Calculations on Li at the Pd position (Li_Pd) in PdTa in P4/nmm (1 out of 16) with optPBE-vdW yield a substitution energy of 1.2 eV.
With DFT-LDA, we obtain for a (001)-oriented surface of CoMg₄ in C2/c (11.7 Å slab) a net magnetization of 0.1 μB per atom.
With PET-MAD-S 1.6 (machine-learned potential), we obtain for a (101̄1)-oriented surface of trigonal lithium hexafluorozirconate (12.6 Å slab) an E_surf of 0.5 J/m2.
With DFT (PBEsol), we obtain for HfTiMoCu in P4mm an elastic stiffness constant C13 of 108.0 GPa, an elastic stiffness constant C33 of 207.8 GPa, an elastic stiffness constant C44 of 50.17 GPa, a Poisson's ratio from the Hill-averaged bulk and shear moduli of 0.346, a vL (polycrystal) of 4.694 km/s and a vt (polycrystal) of 2.276 km/s.
With rSCAN, we obtain for a neutral Ge vacancy in GeSiO4 in P21/c (36-atom cell) a calculated largest eigenvalue gap in the neighborhood of the Fermi level of 3.270 eV and a calculated E_LUMO − E_HOMO of 0.000 eV.
Calculations on P at the C position (P_C) (site 2 of 4) in Ti₂Hf₅C₇ in C2/m (1 out of 21) with HSE06 hybrid DFT yield a substitution energy of 0.5 eV.
Calculations on Ca₂ZnNBi in P4/mmm with DFT (PBEsol) yield an a-axis length of 4.982 Å, a lattice constant c of 4.053 Å, a calculated density of 6.083 g cm⁻³, a mean nearest-neighbour (NN) spacing of 2.449 Å and a mean separation ⟨d⟩ between bismuth and its 12 closest neighbors of 3.315 Å.
Calculations on MoLa₂O₅ in I4/m with r2SCAN meta-GGA yield a maximum local spin moment of 0.383 Bohr magnetons.